Calculated properties

We ran r2SCAN + T-matrix and Boltzmann transport on a B-for-N substitution in beta-silicon nitride (2c (on the threefold axis) N site, neutral, B relaxed off the site, 1e20 defects/cm³, averaged over directions) (remark: this method missed its lab check; this method makes the pure crystal's conductivity far too high; a defect's relative effect may be much too large) and found that its drop in κ_lat at T = 300 K is 35 %. When the gas-phase silylation Mo(CH2CHCH2)Cp(CO)2 + Si2H6 → Mo(SiH3)Cp(CO)2 + SiH3CH2CHCH2 is calculated with transition-state theory with Eckart tunneling on r2SCAN-D4//ωB97X-D3(BJ) (remark: not checked against measurements), the common logarithm of the high-pressure limiting rate coefficient in cm³ molecule⁻¹ s⁻¹ at 100 °C is -41.9, the common logarithm of the high-pressure limiting rate coefficient in cm³ molecule⁻¹ s⁻¹ at 200 °C is -36.3, the common logarithm of the high-pressure limiting rate coefficient in cm³ molecule⁻¹ s⁻¹ at 300 °C is -32.6 and the common logarithm of the high-pressure limiting rate coefficient in cm³ molecule⁻¹ s⁻¹ at 400 °C is -30.0. When polar orthorhombic (Pca21) HfO2 with Sc on 12.5% of the cation sites and Ta on 12.5% of the cation sites (stress-free, one quasi-random Hf24Sc4Ta4O64 cell, lowest unconstrained path found for polarization reversal in 32 formula units) is calculated with DFT-r2SCAN (remark: not checked against measurements), the ferroelectric switching barrier is 58.0 meV per formula unit. When the reaction Ru(acac)* → Ru(CH3C(O)CHC(CH2)O)* + H* on Ru(10-15) (acac: acetylacetonate) is calculated with rev-vdW-DF2 (remark: this method missed its lab check), the intrinsic activation energy of the surface step, from the adsorbed reactant is 0.33 eV.